Computed values

crystal, space group, method, excess of the least direct gap over the band gap by DD-r2SCANH [eV]
MgSO4, R-3c, DD-r2SCANH, 0.00
Y2O2BrCl, P4mm, DD-r2SCANH with spin-orbit coupling, 0.00